1. Nb (Cccm), (001) face, 7.2-Å-thick slab: PBEsol work function 4.69 eV; vs experimental value: Nb (bcc, Im-3m): work function 4.02 eV (single crystal, (001) face)
2. Ga2Ni2Ca (P4/nmm), (100) face, 6.2-Å-thick slab: PBEsol work function 3.90 eV
3. PtBa2 (R-3m), (11-20) face, 13.5-Å-thick slab: r²SCAN work function 2.25 eV
4. Mn3N2, film, in (101) orientation,, ca. 11 Å thick, outermost manganese exchanged for cadmium: r²SCAN work function 3.77 eV